First-principles data

crystal	symmetry	case	experimental value	method	remark	result
orthorhombic Ag₂CdGeS₄	No. 31	Te_S defect (site 1 of 3), 1 out of 16	-	r²SCAN	-	lattice constant a 7.822 Å; lattice constant b 7.165 Å; lattice constant c 6.704 Å; mean distance from the doped site to its 4 nearest neighbours 2.728 Å; change in volume per atom 2.142 %
Ir3Ge	I4/mcm	-	-	r²SCAN	-	lattice constant a 5.283 Å; lattice constant c 8.183 Å
cubic HfRhNi₄	No. 216	-	-	r²SCAN	-	lattice constant a 6.672 Å
cubic Co₇Cu	No. 225	Zn_Cu defect, 1 out of 4	-	PBEsol	-	lattice constant a 6.962 Å; mean distance from the doped site to its 12 nearest neighbours 2.480 Å; change in volume per atom 0.307 %
KAuO2	Cmcm	-	KAuO2 (Pmmm): density 7.06 g/cm³ (X-ray powder diffraction)	HSE06	-	lattice constant a 4.408 Å; lattice constant b 11.99 Å; lattice constant c 5.971 Å; density 5.639 g/cm³; mean distance to the nearest neighbour 2.164 Å; shortest distance between two atoms 1.990 Å
tetragonal MnPdNiAu	No. 119	Zn_Ni defect, 1 out of 8	-	r²SCAN	doubtful	lattice constant a 3.928 Å; lattice constant c 7.494 Å; mean distance from the doped site to its 12 nearest neighbours 2.757 Å; change in volume per atom 0.582 %
orthorhombic Sr₂GeSe₄	No. 40	Bi_Se defect (3-fold site), 1 out of 16	-	HSE06	-	lattice constant a 10.49 Å; lattice constant b 10.66 Å; lattice constant c 7.505 Å; mean distance from the doped site to its nearest neighbour 2.693 Å; change in volume per atom 1.395 %
tetragonal Mg₉AgIn₂	No. 123	Sn_In defect, 1 out of 8	-	r²SCAN	-	lattice constant a 4.391 Å; lattice constant c 13.34 Å; mean distance from the doped site to its 12 nearest neighbours 3.148 Å; change in volume per atom 0.017 %
hexagonal MgIn₂P₂	No. 194	As_P defect, 1 out of 16	-	r²SCAN	-	lattice constant a 3.943 Å; lattice constant c 17.04 Å; mean distance from the doped site to its 6 nearest neighbours 2.735 Å; change in volume per atom 0.521 %
triclinic MnPdO₄	No. 2	Cr_Mn defect, 1 out of 6	-	r²SCAN	-	lattice constant a 4.368 Å; lattice constant b 5.422 Å; lattice constant c 5.426 Å; mean distance from the doped site to its 6 nearest neighbours 1.898 Å; change in volume per atom 0.223 %
tetragonal GaNbO₄	No. 109	-	-	HSE06	-	lattice constant a 6.557 Å; lattice constant c 6.031 Å
beta-WO₃	No. 60	-	-	HSE06	-	lattice constant a 7.636 Å; lattice constant b 7.688 Å; lattice constant c 7.513 Å
cubic Hf₂Ru₆B	No. 225	C_B defect, 1 out of 4	-	r²SCAN	-	lattice constant a 7.992 Å; mean distance from the doped site to its 6 nearest neighbours 2.045 Å; change in volume per atom -0.325 %
orthorhombic Sc₄In₃AlN₈	No. 25	-	-	r²SCAN	-	lattice constant a 3.189 Å; lattice constant b 6.407 Å; lattice constant c 9.006 Å
chalcopyrite CuInTe₂	-	Ag_Cu defect, 1 out of 8	-	r²SCAN	-	lattice constant a 6.266 Å; lattice constant c 12.54 Å; mean distance from the doped site to its 4 nearest neighbours 2.762 Å; change in volume per atom 1.482 %
MgP2H10O10	P-1	-	-	r²SCAN+D3(BJ)	-	lattice constant a 5.079 Å; lattice constant b 6.533 Å; lattice constant c 7.043 Å
monoclinic PtSeTe	No. 12	In_Pt defect (next to 6 Se), dopant: In, 25%	-	r²SCAN+D3(BJ)	doubtful: two programs disagree under rev-vdW-DF2	lattice constant a 12.48 Å
hexagonal Co₃N	-	B_N defect, 1 out of 6	-	r²SCAN	-	lattice constant a 4.540 Å; lattice constant c 4.348 Å; mean distance from the doped site to its 6 nearest neighbours 1.932 Å; change in volume per atom 1.946 %
orthorhombic Ti₅Te	No. 65	-	-	r²SCAN	-	lattice constant a 4.018 Å; lattice constant b 13.18 Å; lattice constant c 4.007 Å
tetragonal VMnAl₂	No. 123	-	-	r²SCAN	-	lattice constant a 2.680 Å; lattice constant c 7.770 Å
Pt2Te	C2/m	-	-	r²SCAN	-	lattice constant a 11.59 Å; lattice constant b 3.827 Å; lattice constant c 5.283 Å
RhAsTe	-	thin film exposing the (001) face, ~12 Å thick	-	PBEsol	-	lattice constant a 6.150 Å; lattice constant b 6.150 Å; mean distance to the nearest neighbour 2.477 Å; height between the outermost atoms 10.79 Å
monoclinic Sc₃Zn₇Ga₂	No. 12	Cd_Ga defect, 1 out of 6	-	r²SCAN	-	lattice constant a 9.086 Å; lattice constant b 5.247 Å; lattice constant c 8.869 Å; mean distance from the doped site to its 6 nearest neighbours 2.688 Å; change in volume per atom 1.028 %
orthorhombic Nd₂Ni₂Al	No. 71	-	-	PBEsol	doubtful	lattice constant a 4.146 Å; lattice constant c 8.543 Å; shortest distance between two atoms 2.491 Å
dreyerite (BiVO₄)	-	Nb_V defect, 1 out of 6	-	r²SCAN	-	lattice constant a 7.329 Å; lattice constant c 6.501 Å; mean distance from the doped site to its 4 nearest neighbours 1.840 Å; change in volume per atom 1.623 %
monoclinic Ba₂CaAl₂P₄	No. 12	-	-	HSE06	-	lattice constant a 15.65 Å; lattice constant b 4.018 Å; lattice constant c 7.600 Å; density 3.641 g/cm³; mean distance to the nearest neighbour 2.606 Å; β of the conventional cell 110.0 °
6R-CaSi2	R-3m	-	a = 3.88, c = 30.4 Å (C12 (CaSi2 type), hexagonal axes)	r²SCAN	-	lattice constant a 3.870 Å; lattice constant c 30.33 Å
CuAl2O4	Fd-3m	Bi substituting for Cu, 1 in 4	-	PBEsol	-	lattice constant a 8.234 Å; mean distance from the doped site to its 4 nearest neighbours 2.140 Å; change in volume per atom 5.847 %
monoclinic BaC₂	No. 15	Cs_Ba defect, dopant: Cs, 12.5%	-	r²SCAN	-	lattice constant a 7.841 Å; lattice constant b 4.733 Å; lattice constant c 8.276 Å; mean distance from the doped site to its 8 nearest neighbours 3.420 Å; change in volume per atom 2.812 %
triclinic CsInBr₃	No. 2	-	-	r²SCAN	-	lattice constant a 6.216 Å; lattice constant b 8.065 Å; lattice constant c 9.377 Å; density 3.705 g/cm³; mean distance to the nearest neighbour 2.804 Å; shortest distance between two atoms 2.584 Å
hexagonal Zr₃N₂S	No. 194	-	-	r²SCAN	-	lattice constant a 3.291 Å; lattice constant c 17.68 Å
rhombohedral BaScB₂O₆	No. 148	-	-	r²SCAN	-	lattice constant a 5.182 Å; lattice constant c 16.85 Å